First-principles data

formula; symmetry; method; formation energy [eV per atom]
Ti4TaN4; I4/m; r²SCAN; -1.7
RhIr4; R-3m; r²SCAN; 0.0